| compound | space group | system | theory | remark | result | measured |
|---|---|---|---|---|---|---|
| Au2In3Sn | R3m | neutral Au-on-Sn antisite, 24-atom cell | DFT-PBEsol | doubtful | D(E) averaged from about 0.4 eV below to about 0.4 eV above E$_{F}$ 0.341 states/eV per atom | - |
| Mg$_{3}$Cd$_{3}$S$_{5}$Se | P3m1 | neutral selenium-on-sulfur antisite (site 2 of 5), 36-atom supercell, referenced to the pure elements | DFT-PBE | - | formation enthalpy 0.19 eV | - |
| TiWCN | P3m1 | - | DFT-PBE | - | magnetization M 0.21 μB/atom | - |
| carbon dioxide (CO$_{2}$) | P3$_{1}$21 | boron atom occupying a carbon lattice site, 1 in every 18 substituted | r2SCAN+D3(BJ) | - | computed largest gap near E$_{F}$ 6.974 eV; computed energy gap between occupied and unoccupied states 0.000 eV | - |
| ordered Sn$_{0.2}$Si$_{0.8}$C | R3m | neutral carbon-on-silicon antisite (site 4 of 4), 30-atom supercell, referenced to the pure elements | SevenNet-l3i5 (machine-learned potential) | - | formation enthalpy 4.69 eV | - |
| ordered Hf$_{0.5}$Ti$_{0.5}$GeO$_{4}$ | Immm | - | PW91 | - | computed largest gap near E$_{F}$ 1.515 eV; computed energy gap between occupied and unoccupied states 1.515 eV | - |
| ordered AlP$_{0.2}$As$_{0.8}$ | I$\bar{4}$ | (100) face, film 13.4 angstroms in thickness | HSE06@PBE | - | ionization potential 4.97 eV | - |
| CuAl2-type AgIn$_{2}$ | - | - | DFT-PBEsol | - | lattice constant a 6.818 Å; cell parameter along the c axis 5.598 Å; density 8.613 g/cm³; ⟨d$_{NN}$⟩ 2.889 Å; shortest interatomic distance 2.799 Å | a = 6.869, c = 5.604 Å (tetragonal) |
| Mo2S2SeTe | P3m1 | neutral S-on-Se antisite, under -3% of biaxial strain in the (0001) plane, 24-atom cell | PBE+D3(BJ) | - | mean outward NN displacement Δr around the defect -0.019 Å; maximum displacement of a host atom from its unrelaxed position 0.019 Å | - |
| CuPt-type PtAg | - | (11$\bar{2}$0) face, film 8.3 angstroms in thickness | DFT-PBEsol | - | ⟨d$_{NN}$⟩ 2.692 Å; film thickness t from the outermost nuclear positions 7.106 Å; shortest interatomic distance 2.603 Å | - |
| K$_{3}$PtO$_{2}$ | P4$_{2}$/mnm | (100) face, film 12.5 angstroms in thickness | rev-vdW-DF2 | - | electron work function 2.90 eV | - |
| ordered In$_{0.2}$Al$_{0.8}$ | I4/mmm | (110) face, film 6.3 angstroms in thickness | DFT-PBEsol | doubtful: it includes the strain energy of another functional's geometry | surface formation energy 0.82 J/m² | - |